DFT results

CaLa2Ta2N6 (space group I4/mmm) | DFT (r2SCAN) | volume: 14.8 Å³ per atom
Sr2SnO4 (space group P42/ncm) | DFT (r2SCAN) | volume: 14.9 Å³ per atom
Cu3BeS4 (space group I-42m) | DFT (r2SCAN) | volume: 16.5 Å³ per atom
Zr2MoN2 (space group I4/mmm) | DFT-PBEsol | volume: 12.6 Å³ per atom
Ba2CuMoO6 (space group Cmc21) | r²SCAN+U | volume: 13.6 Å³ per atom
BeIn2S4 (space group Fd-3m) | hybrid DFT (HSE06) | volume: 19.7 Å³ per atom
B2CN2 (space group Pmn21) | hybrid DFT (HSE06) | volume: 5.8 Å³ per atom
Au2Si (space group Fm-3m) | DFT (r2SCAN) | volume: 17.9 Å³ per atom
La3In5O12 (space group Ia-3d) | hybrid DFT (HSE06) | volume: 14.9 Å³ per atom
Bi2ZrO4F2 (space group I4/mmm) | hybrid DFT (HSE06) | volume: 13.2 Å³ per atom
CuAl5 (space group Cmcm) | optB86b-vdW | volume: 15.5 Å³ per atom
BiCuSe2 (space group Pnma) | DFT (r2SCAN) | volume: 25.1 Å³ per atom